SiH₂Cl₂ on trimethylsilylated α-cristobalite SiO₂(101) (2.4 OSiMe3 and 2.4 OH per nm²), coverage 0.61 per nm², intact by ωB97M-V//r²SCAN+rVV10 (remark: not checked against measurements; distant slab atoms move, so it may depend on the cell's size; one of several forms of this termination) -> energy of adsorption, negative when adsorption is favorable -0.56 eV